Calculations on fluorinated wurtzite-phase ZnO(10-10) in a rearranged configuration carrying F, with O atoms replaced at an areal density of 1.5 nm⁻², each by 2 F (lateral cell area of 1.34 nm²) with r²SCAN+rVV10 (remark: a rebuilt layer, which a real surface needn't reach) yield a no. of broken back bonds (whole cell) of 15.